First-principles data

We ran r²SCAN on CaPdZn2Ge [Imm2] and found that its elastic constant (C11) is 115 GPa, its elastic constant (C12) is 42.8 GPa, its elastic constant (C13) is 71.0 GPa, its elastic constant (C22) is 105 GPa, its elastic constant (C23) is 79.2 GPa and its elastic constant (C33) is 115 GPa.
We ran r2SCAN+U shifted to the HSE06 gap on CsAgNiF₅ [Imma, orthorhombic] and found that its calculated onset above band gap is 0.18 eV, its onset of direct absorption at 10 per μm is 2.56 eV, its direct absorption at 589 nm is 0.53 per μm and its efficiency of an ideal solar cell 0.5 μm thick by direct absorption is 17.9 %.
When Y₂ScAlN [P4/mmm, tetragonal] is calculated with r²SCAN, the formation energy is -1.08 eV/atom.
When Mg₂Ni₃Al [P6₃/mmc, hexagonal] is calculated with r²SCAN, the field gradient Vzz (Mg) is -0.35 ×10²¹ V/m², the field gradient's asymmetry (Mg) is 0.00, the quadrupole coupling size (Mg) is 1.67 MHz, the highest NQR line (Mg) is 0.502 MHz, the field gradient Vzz (Ni) is -4.41 ×10²¹ V/m² and the field gradient's asymmetry (Ni) is 0.65.
When Sr₂Y₂Cu₂O₇ [Ima2, orthorhombic] is calculated with r²SCAN, the volume is 13.5 Å³/atom.
We ran r²SCAN on Ra₂InO₃Br [P4/nmm, tetragonal] and found that its volume is 21.4 Å³/atom.
When Na₂ZrGeS₅ [Cmc2₁, orthorhombic] is calculated with r²SCAN, the volume is 22.7 Å³/atom.
We ran r2SCAN+U on NaHoNiWO₆ [P2₁, monoclinic] and found that its largest spin moment within a sphere without 4f moments is 1.70 μB and its best other order less best altermagnet is -4.2 meV per magnetic atom.
We ran r2SCAN+rVV10 on Ba₂InAsTe₅ [Cmc2₁, orthorhombic] and found that its distance to the next valence band is 0.18 eV.
We ran r²SCAN on VNi4Pt3 [I4/mmm] and found that its magnetisation is 0.034 T and its spin polarisation at Fermi level is -36 %.
We ran r²SCAN on Ba2BiTaO6 [C2/m] and found that its electron effective mass is 0.56 m_e.
When Sr2AgFe2N3 [C2/c] is calculated with r2SCAN shifted to the HSE06 gap, the refractive index at long wavelengths is 2.99, the electronic permittivity is 8.93, the refractive index at 589 nm is 3.51, the birefringence at long wavelengths is 0.314, the birefringence at 589 nm is 1.080 and the onset of direct absorption at 1 per μm is 1.52 eV.